Calculated properties

PBEsol run on rhombohedral perovskite KNbO₃, Sc on the Nb site, site fraction 1/7 finished: length of lattice vector a = 5.679 Å, cell length c = 6.962 Å, average distance from the impurity site to the 6 nearest atoms = 2.090 Å, relative variation of the volume per atom = 1.039 %
r²SCAN run on TiCoCuAl (F-43m) finished: length of lattice vector a = 5.879 Å
r²SCAN run on Mg₂HfGa₅ (I4/mmm) finished: length of lattice vector a = 4.006 Å, cell length c = 17.24 Å, calculated density = 6.910 g cm⁻³, average nearest-neighbour interatomic distance = 2.833 Å, minimum interatomic distance = 2.833 Å
r²SCAN run on Ra₂TeF₂ (I4/mmm), Sb on the Te site, site fraction 1/5 finished: length of lattice vector a = 4.500 Å, cell length c = 14.55 Å, relative variation of the volume per atom = 0.706 %
r²SCAN run on AgGaGeSe₄ (I-4) finished: length of lattice vector a = 5.833 Å, cell length c = 10.49 Å
r2SCAN+rVV10 run on ordered VPtS₁.₅Se₂.₅ (P1), Cr on the vanadium site (next to 3 S and 3 Se), site fraction 1/4 finished: length of lattice vector a = 3.545 Å, lattice parameter b = 5.923 Å, cell length c = 12.05 Å, average distance from the impurity site to the 6 nearest atoms = 2.445 Å, relative variation of the volume per atom = 0.426 %
r²SCAN run on Zr₃AlC₂ MAX phase (P6₃/mmc), Ge on the C site, site fraction 1/12 finished: length of lattice vector a = 3.374 Å, cell length c = 20.00 Å, average distance from the impurity site to the 6 nearest atoms = 2.541 Å, relative variation of the volume per atom = 2.675 %
PBEsol run on Ru3NiAl4 (I4/mmm), Fe substituting for Ni, 1 in 4 finished: length of lattice vector a = 4.166 Å, cell length c = 11.83 Å, average distance from the impurity site to the 8 nearest atoms = 2.548 Å, relative variation of the volume per atom = 0.082 %
r²SCAN run on Ti₆PdBi (Pm-3) finished: length of lattice vector a = 5.162 Å
r2SCAN+D3(BJ) run on VSb₃Se₈ (R-3m) finished: length of lattice vector a = 7.587 Å, cell length c = 18.48 Å, calculated density = 5.667 g cm⁻³, average nearest-neighbour interatomic distance = 2.624 Å, average layer-to-layer distance = 6.161 Å
HSE06 run on RhAsP (P2₁/c) finished: length of lattice vector a = 5.895 Å, lattice parameter b = 5.914 Å, cell length c = 5.956 Å, calculated density = 7.267 g cm⁻³, average nearest-neighbour interatomic distance = 2.318 Å, lattice parameter β (conventional cell) = 113.2 deg
r2SCAN+rVV10 run on PtTe (R-3m), Nb on the Pt site, site fraction 1/14 finished: length of lattice vector a = 3.979 Å, cell length c = 20.28 Å, average distance from the impurity site to the 6 nearest atoms = 2.702 Å, relative variation of the volume per atom = 1.018 %